First-principles data

1. LuScSi2O7 [C2, monoclinic], neutral F_i, 33-atom cell: DFT (PBE) total spin magnetic moment of the cell 1 μ_B, maximum atom-resolved spin moment 0.108 μ_B
2. MgCdSn2O6 [R3, rhombohedral], N_O (4-fold site), 8.33% N: DFT (PBEsol) total spin magnetic moment of the cell 0.998 μ_B
3. TiNbCo4 [F-43m], Sn substituting for Nb, 1 in 4: RPBE (remark: doubtful) total spin magnetic moment of the cell 5.982 μ_B
4. BiSbSe3, P substituting for Se (next to 3 Sb) in a sheet, 1 in 21: DFT (PBEsol) (remark: doubtful: the moment doesn't fit the electron count, so bands are partly filled on this k-mesh) total spin magnetic moment of the cell 0.503 μ_B, maximum atom-resolved spin moment 0.034 μ_B
5. InAl4N5 [R3m, rhombohedral], neutral Va_In, 40-atom cell: DFT (PBEsol) (remark: doubtful: the moment doesn't fit the electron count, so bands are partly filled on this k-mesh) total spin magnetic moment of the cell 1.537 μ_B, maximum atom-resolved spin moment 0.363 μ_B
6. In3Ga3PAs5 [P3m1, trigonal], C_As (site 2 of 5), 20% C: DFT (PBE) (remark: doubtful) total spin magnetic moment of the cell 0.199 μ_B, maximum atom-resolved spin moment 0.041 μ_B
7. Ga2Al2SnO8 [C2/m, monoclinic], neutral Va_Al, 39-atom cell: BLYP+D3(BJ) total spin magnetic moment of the cell 3 μ_B, maximum atom-resolved spin moment 0.618 μ_B
8. Na3HfF8 [Cmcm, orthorhombic], neutral Va_F (next to 2 F and 4 Na), 24-atom cell: AM05 total spin magnetic moment of the cell 1 μ_B, maximum atom-resolved spin moment 0.444 μ_B
9. sinoite (disilicon dinitride oxide), Ga_Si, 1 in 12: DFT (PBE) (remark: doubtful: the moment doesn't fit the electron count, so bands are partly filled on this k-mesh) total spin magnetic moment of the cell 0.851 μ_B, maximum atom-resolved spin moment 0.110 μ_B
10. moissanite-6H (silicon carbide), Ga_Si (site 1 of 3), 16.7% Ga: PBE+D3 (remark: doubtful) total spin magnetic moment of the cell 0.141 μ_B, maximum atom-resolved spin moment 0.066 μ_B
11. K2CdSiSe4 [I-4, tetragonal], Li_Cd, 1 in 4: RPBE total spin magnetic moment of the cell 0.952 μ_B, maximum atom-resolved spin moment 0.069 μ_B
12. Hf2ZrSnO8 [Pmmm, orthorhombic], Nb_Hf (site 1 of 2), 1 in 4: r2SCAN meta-GGA total spin magnetic moment of the cell 0.925 μ_B, maximum atom-resolved spin moment 0.712 μ_B
13. HfZrSi2O8 [I-4m2, tetragonal], neutral Li_i, 36-atom cell: WC (remark: doubtful) total spin magnetic moment of the cell 0.110 μ_B, maximum atom-resolved spin moment 0.295 μ_B
14. WMoS2Se2 [P-6m2, hexagonal], Fe_Mo, 25% Fe: r2SCAN+D3(BJ) total spin magnetic moment of the cell 2.063 μ_B, maximum atom-resolved spin moment 2.479 μ_B
15. HfTiCo2Sb2 [R3m, rhombohedral], neutral Hf_Sb (4-fold site), 24-atom cell: r2SCAN meta-GGA total spin magnetic moment of the cell 1 μ_B, maximum atom-resolved spin moment 0.192 μ_B
16. sphalerite-type cadmium selenide, In_Cd, 1 in 16: DFT (PBEsol) (remark: doubtful) total spin magnetic moment of the cell 0.345 μ_B, maximum atom-resolved spin moment 0.043 μ_B